Computed values

According to LAK on r2SCAN geometries, an O atom (bonded to 1 In and 2 Ga; 2.76 Å from the defect) (the lower in coupling of 2 such) at an O vacancy holding one H (charge +1; as H on metal; the missing O was bonded to 2 In, 1 Ga and 1 Zn; nearest metals Ga at 1.7 Å, Zn at 2.0 Å, In at 2.6 Å, In at 2.9 Å and Ga at 3.2 Å) in a-InGaZnO4 (low density, 5.53 g/cc) (remark: such values missed their lab check; a learned potential made the glass) has a ¹⁷O NMR quadrupolar coupling parameter C_Q of 5.13 MHz. At the PBEsol level, Sc-substituted wurtzite GaN (50% cation-site substitution) ((0001) epitaxial film, -2% biaxial strain, alloy modeled by one Ga24Sc24N48 SQS) (remark: not checked against measurements) shows a unit-cell edge length a of 3.313 Å and a lattice parameter c of 5.253 Å.